Compound  Symmetry  Method  Remark  Total magnetic moment per atom [μ_B/atom]
B2 TiAu  Pm-3m  SCAN  -  0.53
manganous oxide (MnO)  P4_2/mmc  DFT-PBE  not the ground state  1.63